Calculated properties

BiHf2NaO6 [Imm2, #44] / MACE-MPA-0 (machine-learned potential) / lowest optical phonon at the zone centre (negative if imaginary): -30.65 cm⁻¹